Q: What does rev-vdW-DF2 give for the RuHF4 adsorbate on Ru(0001)?
A: The adsorbate net charge from Bader charge analysis is -1.29 e, the adsorption-induced work function change at a coverage of one adsorbate per 1.02 nm² is 1.08 eV and the wavenumber of the stiffest harmonic adsorbate mode is 1561 cm⁻¹.